* (111) face of TiN with NH filling all positions of the missing next nitrogen layer, surface Ti atom (bonded to 3 N, and to 2 Cl of the adsorbate; 1.0 Å above the adsorbate-free surface's top heavy atom) beside reacted Cl2 (split into 2 × Cl (on Ti)), 1.08 nm⁻² coverage: PBEsol ΔSCF on r2SCAN+rVV10 geometries (remark: its lab check passed, but had no case like this; an idealized termination; other products may be lower) Ti 2p3/2 binding energy shift relative to the substrate peak 0.91 eV